Computed values

Crystal, Symmetry, Theory, Volume [Å³ per atom]
BaRh2Ga3, P6/mmm, r2SCAN+SOC, 19
LiAuH2, R-3m, MACE-MPA-0 (machine-learned potential), 11